Calculated properties

* Ag substituting for Ti at the (011) twin boundary in C54 TiSi2, 3.53 solute atoms per nm², with a the shortest axis and c the longest: r2SCAN meta-GGA shortest Ag–Si interatomic distance 2.74 angstrom, shortest Ag–Ti interatomic distance 3.09 angstrom, Bader partial charge on the Ag solute -0.14 e, increase in normal expansion over the pure, solute-free grain boundary 0.07 angstrom